YZr2Cu [Immm]
functional: r²SCAN
field gradient Vzz (Y): 7.92 ×10²¹ V/m²
field gradient's asymmetry (Y): 0.60
field gradient Vzz (Zr): 7.40 ×10²¹ V/m²
field gradient's asymmetry (Zr): 0.30
quadrupole coupling size (Zr): 31.5 MHz
highest NQR line (Zr): 9.29 MHz

HSO3F [P212121]
functional: r2SCAN+rVV10
field gradient Vzz (H): 2.63 ×10²¹ V/m²
field gradient's asymmetry (H): 0.17
quadrupole coupling size (H): 0.182 MHz
highest NQR line (H): 0.144 MHz
field gradient Vzz (S): 8.05 ×10²¹ V/m²
field gradient's asymmetry (S): 0.90

K$_{2}$ZrBr$_{4}$Cl$_{2}$ [No. 12]
functional: r2SCAN+rVV10
field gradient Vzz (K): -0.89 ×10²¹ V/m²
field gradient's asymmetry (K): 0.10
quadrupole coupling size (K): 1.30 MHz
highest NQR line (K): 0.651 MHz
field gradient Vzz (Zr): -4.73 ×10²¹ V/m²
field gradient's asymmetry (Zr): 0.16

LaCoZn2 [Cmcm]
functional: r²SCAN
field gradient Vzz (La): 6.96 ×10²¹ V/m²
field gradient's asymmetry (La): 0.55
quadrupole coupling size (La): 34.7 MHz
highest NQR line (La): 7.19 MHz
field gradient Vzz (Co): -4.31 ×10²¹ V/m²
field gradient's asymmetry (Co): 0.39